At the HSE06 hybrid DFT level, tetragonal Y<sub>2</sub>Au<sub>2</sub>Sn (No. 136) shows a computed band gap of 0.00 eV. At the SOGGA level, triclinic CoCuAu<sub>4</sub>Sn<sub>8</sub> (No. 2) shows a density of states within about 0.4 eV of the Fermi level of 0.429 states/eV per atom. According to TASK, a (100) slab of tetragonal CdZn<sub>2</sub>SeTe<sub>2</sub> (No. 119) (4.3 Å film) has a computed smallest direct gap of 2.953 eV. At the DFT (PBEsol) level, Ga2Sn2Bi (P4/mbm) shows a volume of 24.3 Å³ per atom.